Calculated properties

B2 NiMn, point defect W_Mn, 1 in 16
functional: MACE-MPA-0 (machine-learned potential)
energy of substitution: 0.80 eV

CaAg4Zn2 (space group I4/mmm), (100) face, 10.4 Å film
functional: HSE
computed energy band gap: 0.00 eV